Compound; System; Theory; Remark; Result
2-atom Rh cluster on H-passivated Si(111) with one H per surface Si atom; lowest-energy isomer located, incl. any surface reaction; r2SCAN+rVV10; "this method missed its lab check; an atom lies within the surface; the lowest form lies wholly beneath the top layer; it reacts with the surface, and a lower structure may well be missing"; "binding energy per atom against isolated adatoms (positive if bound) 0.34 eV; energy per atom relative to the bulk metal 0.82 eV"
Mn_3 on clean ZrN(100); most stable configuration found, no reaction with the surface; r2SCAN+rVV10; "this method missed its lab check; its magnetic state differs between methods"; "binding energy per atom against isolated adatoms (positive if bound) 0.37 eV; energy to detach one atom as an isolated adatom 0.54 eV; binding energy per atom against free atoms (positive if bound) 2.49 eV"